Simulation summary

With DFT-PBE, we obtain for Ag₆BMg₂Ni₄ (Fd3̄m, No. 227) a formation energy from the elements of 0.02 eV/atom.
Calculations on ClGa₂P (P3m1, No. 156) with DFT-PBE (remark: doubtful: it includes the strain energy of another functional's geometry) yield a formation energy from the elements of -0.28 eV/atom.
Calculations on Al₃N₆Sc₂Y (C2/m, No. 12) with DFT-PBE yield a formation energy from the elements of -1.25 eV/atom.
Calculations on NaLiTa2S6 (Cmmm) with DFT (r2SCAN) yield a formation energy from the elements of -1.06 eV/atom.